First-principles data

r²SCAN run on RbAg4In6 (P-6m2), at 2 GPa finished: volume = 23.4 Å³ per atom
GGA-PBE run on Dion–Jacobson layered perovskite CsLaNb2O7, +2% strain applied along the [100] axis (remark: doubtful) finished: hole mass (harmonic mean over directions) = 1.639 m_e
GGA-PBEsol run on MoVSi2 (Cmmm) (remark: doubtful: it includes the strain energy of another functional's geometry) finished: formation energy = -0.23 eV per atom
GGA-PBEsol run on LaYO3 (C2/m), (001) biaxial strain, ε = -1% finished: hole mass (harmonic mean over directions) = 1.882 m_e, energy relative to the unstrained cell = 2.687 meV/atom, mean in-plane stress, positive in tension = -2.737 GPa
GGA-PBEsol run on CoMoS2Se2, 2D form, uniaxial strain εyy = -1.5%, y in-plane and ⊥ shortest lattice vector finished: work function = 4.95 eV
DFT-LDA run on VPtTe4 (C2/m), -2.25% uniaxial strain along [001], other dimensions held finished: density of states within about 0.2 eV of the Fermi level = 0.608 states/eV per atom, spin polarisation near the Fermi level = 42.08 %, largest spin moment on one atom = 1.454 μB
RPBE run on Ga2AlPAs2 (Imm2), (001) biaxial strain, ε = -0.5% finished: theoretical smallest direct gap = 0.995 eV
r²SCAN run on Sn (P63/mmc) finished: lowest optical phonon at the zone centre (negative if imaginary) = 29.05 cm⁻¹